{"compound": "manganese iron telluride MnFeTe2", "space_group": "P-3m1", "system": "biaxially strained by +1% in the (0001) plane", "method": "PBEsol", "ε_⊥ (normal to the (0001) plane) [%]": -0.767}
{"compound": "scandium indium gallium selenide Sc2InGaSe6", "space_group": "R3", "system": "biaxially strained by +2% in the (0001) plane", "method": "PBEsol", "ε_⊥ (normal to the (0001) plane) [%]": -2.063}
{"compound": "yttrium aluminum oxide Y3AlO6", "space_group": "R3", "system": "biaxially strained by +1.6% in the (0001) plane", "method": "PBEsol", "ε_⊥ (normal to the (0001) plane) [%]": -1.665}
{"compound": "Sn4S5Se3", "space_group": "P3m1", "system": "biaxially strained by -1.5% in the (0001) plane", "method": "PBE+D3(BJ)", "ε_⊥ (normal to the (0001) plane) [%]": 1.175}
{"compound": "indium aluminum nitride In2AlN3", "space_group": "P3m1", "system": "biaxially strained by -1% in the (0001) plane", "method": "PBE", "ε_⊥ (normal to the (0001) plane) [%]": 0.617}
{"compound": "Al2SeS", "space_group": "P-6m2", "system": "biaxially strained by +1.5% in the (0001) plane", "method": "PBE+D3(BJ)", "ε_⊥ (normal to the (0001) plane) [%]": -0.821}
{"compound": "molybdenum tin sulfide Mo3SnS8", "space_group": "P-6m2", "system": "biaxially strained by -0.5% in the (0001) plane", "method": "r2SCAN+D3(BJ)", "ε_⊥ (normal to the (0001) plane) [%]": 0.180}
{"compound": "hcp La", "system": "biaxially strained by +0.8% in the (0001) plane", "method": "r2SCAN", "ε_⊥ (normal to the (0001) plane) [%]": -0.411}
{"compound": "PbSiGe2", "space_group": "P3m1", "system": "biaxially strained by +0.75% in the (0001) plane", "method": "PBE", "ε_⊥ (normal to the (0001) plane) [%]": -0.385}
{"compound": "rhombohedral FeF3", "system": "biaxially strained by -1.5% in the (0001) plane", "method": "PBE", "ε_⊥ (normal to the (0001) plane) [%]": 0.495}
{"compound": "1T-CrSe2", "system": "biaxially strained by -0.75% in the (0001) plane", "method": "rev-vdW-DF2", "ε_⊥ (normal to the (0001) plane) [%]": 0.752}
{"compound": "magnesium oxide MgO", "space_group": "R-3m", "system": "biaxially strained by +1.5% in the (0001) plane", "method": "PBEsol", "ε_⊥ (normal to the (0001) plane) [%]": -0.401}